Computed values

| compound | symmetry | system | method | remark | result |
|---|---|---|---|---|---|
| TaNbMoP3 | R3 | +1.6% biaxial strain in the (10-10) plane | DFT-PBE | - | electronic density of states near the Fermi level (within about 0.2 eV) 0.445 states/eV per atom |
| tetragonal Sr$_{2}$ZrRuO$_{6}$ | P4/mmm | - | DFT-PBE | doubtful | electronic density of states near the Fermi level (within about 0.2 eV) 0.269 states/eV per atom; maximum spin magnetic moment on a single atom 1.437 Bohr magnetons |
| cubic Nd$_{3}$Ni$_{6}$Si$_{2}$ | Im$\bar{3}$m | - | DFT-PBE | - | cell length a 8.930 Å |
| rhombohedral CaMn$_{4}$O$_{8}$ | R$\bar{3}$m | biaxial ε$_{∥}$ = +1%, (0001) plane | DFT-PBEsol | - | volume per atom 11.8 A^3/atom |